| Compound | Space group | System | Method | Remark | ΔE_sub [eV] |
|---|---|---|---|---|---|
| Ag7Al | Fm-3m, no. 225 | substitutional Ga on the Al site, site fraction 1/4 | DFT-PBEsol | - | 0.2 |
| VIr2Zn | P4/mmm, no. 123 | substitutional Cu on the Zn site, site fraction 1/8 | DFT-HSE06 | - | 0.8 |
| A15 Nb3Pt | Pm-3n | V substituting for Pt, 1 in 8 | DFT-HSE06 | doubtful: it includes the strain energy of another functional's geometry | 1.0 |
| CaLaCo4Ge4 | P4/mmm, no. 123 | substitutional Y on the La site, site fraction 1/4 | DFT-PBEsol | - | -0.2 |
| Y6AsSe5 | C2/m, no. 12 | substitutional N on the Se site (site 2 of 3), site fraction 1/15 | PET-MAD-S 1.6 (machine-learned potential) | - | 0.8 |
| ScGe2BiSe5 | P3m1 | Li substituting for Ge (site 2 of 2), 1 in 8 | LAK | doubtful: it includes the strain energy of another functional's geometry | -2.0 |
| InAl7As8 | R3m | Ga substituting for Al (site 2 of 7), 1 in 21 | PET-MAD-S 1.6 (machine-learned potential) | - | 0.4 |
| Ra2ScWO6 | Fm-3m | Ta substituting for W, 1 in 4 | DFT-PBEsol | - | -2.8 |
| Ag2Cu | P3m1, no. 156 | substitutional Li on the Ag site (site 6 of 6), site fraction 1/24 | MACE-MPA-0 (machine-learned potential) | - | -0.6 |
| V3Mo3B4 | C2, no. 5 | substitutional Cr on the vanadium site (6-fold site), site fraction 1/9 | DFT-HSE06 | doubtful: it includes the strain energy of another functional's geometry | 2.2 |
| Sr2Ir3PtGa4 | P-4m2, no. 115 | substitutional Li on the Ga site (site 1 of 3), site fraction 1/16 | DFT-r2SCAN | - | 1.1 |
| Ti2Ni-type Hf2Pt | - | substitutional Sc on the Hf site (14-fold site), site fraction 1/16 | DFT-r2SCAN | - | -0.4 |
| NbSiSe | P4/nmm, no. 129 | substitutional As on the Si site, site fraction 1/8 | HSE06+D3(BJ) | - | 0.8 |
| MgHg2Zn3Te6 | P3m1, no. 156 | substitutional Cd on the Hg site (site 2 of 2), site fraction 1/8 | DFT-PBEsol | - | -0.5 |
| Ni4AgCu4Sn3 | Cm, no. 8 | substitutional Ga on the Sn site (next to 2 Ag, 6 Cu and 4 Ni), site fraction 1/9 | optPBE-vdW | - | -0.5 |
| wolframite-type MgWO4 | P2/c | Co substituting for Mg, 1 in 8 | r2SCAN+rVV10 | - | 4.0 |
| ordered Sc0.25In0.25Ga0.5N | C2/m, no. 12 | substitutional Cd on the Ga site, site fraction 1/8 | rVV10 | doubtful: it includes the strain energy of another functional's geometry | 2.3 |
| Cu3Au-type Pt3Sn | - | substitutional Ni on the Sn site, site fraction 1/8 | r2SCAN+rVV10 | - | 1.7 |
| Rb2ZrCl2I4 | C2/m | Hf substituting for Zr, 1 in 4 | PET-OMat-S (machine-learned potential) | - | 0.0 |
| CaCu2Sb2O4Se2 | P-1, no. 2 | substitutional P on the Se site, site fraction 1/8 | DFT (LDA) | doubtful: it includes the strain energy of another functional's geometry | 1.0 |
| GaBPAs | R3m, no. 160 | substitutional Si on the Ga site, ε_biaxial = -1.2%, strain plane (0001) in the ordered-cell basis, doping level 1/7 | DFT (LDA) | doubtful: it includes the strain energy of another functional's geometry | 0.8 |
| magnesium metasilicate ilmenite | - | substitutional Ta on the Mg site, site fraction 1/8 | optB88-vdW | doubtful: it includes the strain energy of another functional's geometry | 6.7 |
| TiMoCoAl | F-43m, no. 216 | substitutional Mn on the Mo site, site fraction 1/8 | DFT-PBEsol | - | -0.7 |
| La12InSn3 | P4/mmm, no. 123 | substitutional Al on the Sn site (site 1 of 2), site fraction 1/6 | DFT-PBEsol | - | 1.3 |